Calculated properties

BaBiO3 [Pm-3m], (310) surface by r2SCAN meta-GGA (remark: perhaps lowered by a distortion) → surface formation energy 0.55 J/m2
orthorhombic yttrium nickel silicide YNi4Si [Cmmm, no. 65], (041) facet, no spin by r2SCAN meta-GGA → surface formation energy 1.99 J/m2
GaAlP2 [P-4m2], (112) surface by r²SCAN+rVV10 → surface formation energy 1.12 J/m2
tetragonal praseodymium rhodium silicide PrRh2Si2 [I4/mmm, no. 139], (104) facet by r2SCAN meta-GGA → surface formation energy 1.60 J/m2